compound, system, method, remark, "classical h⁺ capture barrier (CCD curve crossing, q_initial = +1) [eV]", "Marcus hole-capture barrier, q = +1 [eV]"
GaN, "S_N-Mn_Ga pair, total spin moment of 3 μB in the +2 charge state and 4 μB in the +1 charge state", HISS, "the pair isn't bound at some charges; such barriers missed their lab check, and real ones can be far lower", 0.03, 0.03